We ran PBE0-D3(BJ)//ωB97X-D3(BJ) on the gas-phase dissociative ionization e⁻ + AlH2(tBu) → AlH(tBu) + H⁺ + 2 e⁻ (remark: not checked against measurements) and found that its thermochemical onset at 0 K is 16.98 eV.

We ran B2GP-PLYP-D3(BJ)//ωB97X-D3(BJ) on the electron-induced heterolytic cleavage SnH(OH)3 → Sn(OH)3⁺ + H⁻ in the gas phase (remark: not checked against measurements) and found that its thermochemical onset at 0 K is 10.50 eV.